We ran r2SCAN+rVV10 on pentakis(dimethylamido)tantalum adsorbed on a full inhibitor layer of (dimethylamino)trimethylsilane (bound by SiMe3(NMe2) + H* → SiC3H9* + C2H7N; 2.8 per nm²) on amorphous SiO2 surface with an OH density of 4.1 nm⁻² (supercell area of 1.45 nm²) (remark: one patch of a glass that a learned potential made; the slab has a lower form) and found that its closest Ta···H contact, Ta of the molecule to H of an inhibitor is 3.33 Å, its height of the precursor Ta atom above the topmost heavy atom of the undisturbed layer is 3.0 Å and its net Bader charge of the adsorbed molecule is 0.02 e.